First-principles data

3C-SiC, Si$_\text{C}$, 3C polytype, charge +1, spin 1/2, about Cs symmetry, nucleus: C with 4 Si at 1.88 to 1.90 Å, 3.1 Å from the atom with the most spin, mean of 2 alike by PBEsol on HSE06 geometries -> A$_{iso}$(¹³C) 4.27 MHz, b(¹³C) (where A∥ = a + 2b) 4.81 MHz, net unpaired spin inside the atomic Voronoi polyhedron 0.045 electrons
cubic diamond (C), Mg$_\text{C}$–As$_\text{C}$ center, charge 0, spin 1/2, about C3v symmetry, nucleus: C with 3 C at 1.48 to 1.57 Å and 1 Mg at 1.82 Å, 2.48 Å from the atom with the most spin, mean of 3 alike by PBEsol on HSE06 geometries -> A$_{iso}$(¹³C) 35.1 MHz, b(¹³C) (where A∥ = a + 2b) 15.2 MHz, net unpaired spin inside the atomic Voronoi polyhedron 0.125 electrons